Simulation summary

crystal & case & method & remark & result \\
\hline
the reaction NO* → N* + O* on Al-terminated Al3Ti(110) & - & harmonic transition-state theory on r2SCAN+rVV10//rev-vdW-DF2 & the same calculation in rev-vdW-DF2 missed its lab check on barriers & log10 of the forward rate constant in s⁻¹ (200 °C) 12.0; log10 of the forward rate constant in s⁻¹ (300 °C) 12.3; log10 of the forward rate constant in s⁻¹ (400 °C) 12.4; log10 of the backward rate constant in s⁻¹ (300 °C, per site at unit coverages) -20.2 \\
the reaction HCOOH* → HCO* + OH* on Mo(110) precovered with 5.3 Br per nm² & 1.12 nm² cell & harmonic transition-state theory on r2SCAN+rVV10//rev-vdW-DF2 & the same calculation in rev-vdW-DF2 missed its lab check on clean surfaces' barriers; the layer rearranges into a higher form than its reference, and a lower one may exist & log10 of the forward rate constant in s⁻¹ (200 °C) 10.6; log10 of the forward rate constant in s⁻¹ (300 °C) 11.1; log10 of the forward rate constant in s⁻¹ (400 °C) 11.4; log10 of the backward rate constant in s⁻¹ (300 °C, per site at unit coverages) -3.0 \\
surface step Ru(CH2CHCHCH2)* + O* → Ru* + CH2CHCHCH2O* on the Ru(10-11) surface & - & harmonic transition-state theory on r2SCAN+rVV10//rev-vdW-DF2 & the same calculation in rev-vdW-DF2 missed its lab check on barriers; only an estimate, as no saddle converged & log10 of the forward rate constant in s⁻¹ (200 °C, per site at unit coverages) -8.2; log10 of the forward rate constant in s⁻¹ (300 °C, per site at unit coverages) -4.5; log10 of the forward rate constant in s⁻¹ (400 °C, per site at unit coverages) -1.9; log10 of the backward rate constant in s⁻¹ (300 °C, per site at unit coverages) 2.6 \\
the reaction Si2H6* → 2 SiH3* on Ir(111) precovered with 7.8 Si per nm² & 1.03 nm² cell & harmonic transition-state theory on optB88-vdW//rev-vdW-DF2 & the same calculation in rev-vdW-DF2 missed its lab check on clean surfaces' barriers & log10 of the forward rate constant in s⁻¹ (200 °C) 2.1; log10 of the forward rate constant in s⁻¹ (300 °C) 3.6; log10 of the forward rate constant in s⁻¹ (400 °C) 4.7; log10 of the backward rate constant in s⁻¹ (300 °C, per site at unit coverages) -6.5; log10 of the reaction probability per collision from the gas (300 °C) -7.7 \\